Calculated properties

We ran DFT (PBE) on the (110) surface of cubic zirconium nitride (4.9 Å film) and found that its E_surf is 2.66 J/m^2.
When the (11-20) surface of rhombohedral Ag2ClBr (#166) (3.9 Å film) is calculated with PET-MAD-S 1.6 (machine-learned potential), the E_surf is 0.27 J/m^2.
We ran PET-MAD-S 1.6+D3(BJ) (machine-learned potential) on the (100) surface of orthorhombic MgHg2STe2 (#44) (8.9 Å film) and found that its E_surf is 0.38 J/m^2.
We ran DFT (r2SCAN) on the (11-20) surface of wurtzite beryllium telluride (16.0 Å film) (remark: doubtful: it includes the strain energy of another functional's geometry) and found that its E_surf is 0.40 J/m^2.